Simulation summary

Compound & System & Functional & Remark & Site-substitution energy against elemental bulk W and Ta [eV] \\
\hline
substitutional W on the Ta site in amorphous Ta$_{40}$W$_{35}$Si$_{25}$ & mean over sites & r²SCAN & not checked against measurements; a learned potential made the glass; only 2 sites gave a value & 0.60 \\